Calculated properties

When SrPdAl3 (I4mm) is calculated with PBEsol, the lowest optical phonon frequency at Γ (imaginary shown as negative) is 102.9 cm-1, the basal-plane ρ$_{e}$-ph at 300 K is 13.78 μΩ·cm, the e-ph resistivity at 300 K (I ∥ c) is 14.58 μΩ·cm, the EPC constant λ is 0.366 and the electron MFP at 300 K is 9.241 nm.
When InGeTe$_{3}$ (P$\bar{3}$1m) is calculated with r2SCAN+D3(BJ), the volume per atom is 32.1 Å³/atom.
When Sr$_{2}$Ru$_{4}$Ge$_{2}$AsP (Amm2) ((100)-plane biaxial strain: +1%) is calculated with r2SCAN+rVV10, the density of states within about 0.2 eV of the Fermi energy is 0.429 states/eV per atom.
We ran PET-OMat-S (machine-learned potential) on Ca8Zn3Ag (P422) and found that its Debye temperature from elastic wave velocities is 211.6 K.